Calculated properties

Within PBEsol + defect scattering theory, a P substitutional (P_W) in cubic wolfram (space group Im-3m) (remark: spin-orbit coupling would change it) is found to have a dρ_0/dc (c → 0) of 9.22 μΩ cm per at.%.
Within RPBE + defect scattering theory, a Sc antisite on the Al site (Sc_Al) in cubic ScAl (space group Pm-3m) (remark: not checked against measurements; may not be converged with the cell's size; it's magnetic in only some functionals) is found to have a dρ_0/dc (c → 0) of 18.4 μΩ cm per at.%.